Within r²SCAN+rVV10, monoclinic InBr₂Cl (Cm) is found to have a volume per atom of 29.5 Å³ per atom.
Within r2SCAN, tetragonal Nb₄MnPt₅ (P4/mmm) is found to have a number of electrons in occupied 4d states per Nb atom of 4.2, an occupied Nb 4d band centre relative to EF of -2.64 eV, a number of electrons in occupied 3d states per Mn atom of 5.5, an occupied Mn 3d band centre relative to EF of -3.39 eV, a number of electrons in occupied 5d states per Pt atom of 8.9 and an occupied Pt 5d band centre relative to EF of -4.17 eV.
orthorhombic Li₂TaO₃ (Fddd) was studied in r2SCAN, where its m*_DOS (electrons) equals 5.6 m_0, its effective density of states in the conduction band at room temperature equals 3.3e+20 cm⁻³, its ΔE to next CB equals 0.00 eV, its hole eff. mass equals 2.4 m_0, its hole density-of-states effective mass equals 4.0 m_0 and its 300 K effective density of valence-band states NV equals 2e+20 cm⁻³.
Within r²SCAN+rVV10, monoclinic Cs₃TmBi₂Se₆ (C2/m) is found to have an energy spacing of the two uppermost valence bands of 0.18 eV.
Li2PtO3 (C2/m) was studied in r²SCAN shifted to the HSE06 gap, where its direct optical absorption onset E_onset at 1 μm⁻¹ equals 4.01 eV, its calculated excess of the optical onset over the energy gap equals 0.27 eV, its direct optical absorption onset E_onset at 10 μm⁻¹ equals 4.18 eV, its α_direct at λ = 589 nm equals 0.00 per μm and its ideal solar cell efficiency for a 0.5 μm thick absorber with direct absorption only equals 0.1 %.
Within r²SCAN+U, trigonal CaFeTeO₆ (P-31c) is found to have a spin splitting between the valence band edges of 0.77 eV and a width of the fully spin-polarized energy window above the CBM of 1.26 eV.
Sr2AuGa5 (Cmcm) was studied in r2SCAN, where its real part of the relative permittivity at 633 nm equals -2.1 and its imaginary permittivity ε″ at 633 nm equals 22.
tetragonal RuCuAl₂ (P4/mmm) was studied in r2SCAN, where its reflectance dip wavelength equals 450 nm and its R_min at the reflectivity dip equals 29 %.